First-principles data

LaHfN2 (R-3m)
functional: r2SCAN meta-GGA
magnetic moment: 0.0 μB per atom

LiAl5S8 (I-4m2)
functional: r2SCAN meta-GGA
magnetic moment: 0.0 μB per atom

diindium triselenide (In2Se3) (P63mc)
functional: r2SCAN meta-GGA
magnetic moment: 0.0 μB per atom

Cu5Co4AlO10 (R-3m)
functional: r2SCAN+U
magnetic moment: 0.0 μB per atom

MnO (I-4m2)
functional: r2SCAN meta-GGA
magnetic moment: 0.0 μB per atom

Y3Zn2Al2Si4 (P63/mmc)
functional: r2SCAN meta-GGA
magnetic moment: 0.0 μB per atom

Rb3ReO5 (P3121)
functional: r2SCAN0
magnetic moment: 0.0 μB per atom

FeSi (Pm-3m)
functional: r2SCAN meta-GGA
magnetic moment: 0.0 μB per atom
experimental value: FeSi (phase not stated): saturation moment per atom = 0.1 μB (5 K, disordered alloy, per Fe atom, magnetisation measurements)